Simulation summary

## cubic SrTiO3 (Pm-3m) with Cl on 1.23% of the O sites (6.2×10²⁰ cm⁻³), periodic array of neutral dopants, at the undoped r2SCAN lattice, no spin-orbit coupling
LAK on r²SCAN geometries results
remark: not checked against measurements; forms that distort the whole host were lower
impurity potential seen by electrons 0.04 eV from EC at a crystal momentum transfer of 0.54 Å⁻¹ (rms matrix element × V_cell): 12 eV Å³

## Al(acac)(CH3)2 adsorbed on Pt(111), acac: acetylacetonate
rev-vdW-DF2 results
remark: a bond is so stretched that an adsorbate may be little more than its pieces; some starts fell apart, so it may be short-lived
shortest Al-Pt distance (adsorbate Al, surface Pt): 2.42 angstrom
shortest C-Pt distance (adsorbate C, surface Pt): 2.11 angstrom
shortest O-Pt distance (adsorbate O, surface Pt): 2.16 angstrom
Al–C bond length in the adsorbate: 1.96 angstrom
largest C-C bond length inside the adsorbate: 1.55 angstrom
Al–O bond length in the adsorbate: 1.77 angstrom

## NH2/NH-terminated β-Si3N4(0001) (6.0 NH2 nm⁻², 6.0 NH nm⁻²), band of the wag of NH2 bonded to Hf (mixed with the torsion of NH2 bonded to Hf; 3 modes per cell) at the reacting site after the step N-HfCl(NH2)2* + NH3 → N-Hf(NH2)3* + HCl (earlier: HfCl4 binds at N-H and loses Cl as HCl, then NH3 replaces the grafted group's Cl with NH2, releasing HCl (twice)), A_cell = 1.5 nm²
r²SCAN+rVV10 results
remark: the product may have lower forms; less sure, as it couples to atoms that were held
relative weight of the specified vibration in the band: 41 %

## non-crystalline In–Ga–Zn oxide with [In]:[Ga]:[Zn] = 1:3:2, O atom (neighbours Ga at 1.84 Å (which has 3 O), Zn at 1.94 Å (4 O), Ga at 2.17 Å (5 O), In at 2.28 Å (5 O); 2.93 Å from the defect) at interstitial H (charge -1; as H on metal; nearest metals Ga at 1.6 Å, Zn at 1.8 Å, Ga at 3.1 Å, In at 3.2 Å and Ga at 3.3 Å)
r²SCAN ΔSCF results
remark: not checked against measurements; a learned potential made the glass; usually not the lowest form at this charge; without the cell's charged background, about 0.2 eV higher per unit of positive charge
O 1s core-level binding energy shift relative to the O average in the defect-free film: -0.05 eV

## non-crystalline In–Ga–Zn oxide with [In]:[Ga]:[Zn] = 2:1:3, O atom (bonded to 1 Ga and 3 Zn; 3.26 Å from the defect) at interstitial H (charge +1; as a hydroxyl; nearest metals In at 2.7 Å, In at 2.8 Å, Zn at 2.8 Å, Zn at 2.8 Å and Ga at 3.1 Å)
LAK on r²SCAN geometries results
remark: such values missed their lab check; a learned potential made the glass; includes a lasting rearrangement of the glass
¹⁷O QCC (C_Q): -1.00 MHz

## antiferrodistortive strontium titanium trioxide, vanadium dopant on a Ti site, charge -1, spin 1, about C1 symmetry, nucleus: Ti with 6 O at 1.84 to 2.04 Å, 3.85 Å from the atom with the most spin
r²SCAN on HSE06 geometries results
remark: some of the distortion may be the host's own
integrated spin magnetization in the atom's Voronoi volume: 0.052 electrons

## loss of H⁺ from [Pt(NH3)3(H2O)]²⁺ to form [Pt(NH3)3(OH)]⁺ in aqueous solution
ωB97M-V/C-PCM//B3LYP-D4 with no outer waters and a literature proton hydration energy results
remark: the same calculation in ωB97M-V/SMD missed its lab check
acid ionization constant (pK_a) at 25 °C: 1.8

## clean (100) surface of MgO, B atom (bonded to 3 F, and to O of the surface) of intact adsorbed BF3, at a coverage of 0.71/nm²
r²SCAN ΔSCF on r²SCAN+rVV10 geometries results
remark: its lab check passed, but had no case like this
B 1s core ionization energy (relative to the vacuum level of the surface with no adsorbate, calibrated using one experimental peak): 198.77 eV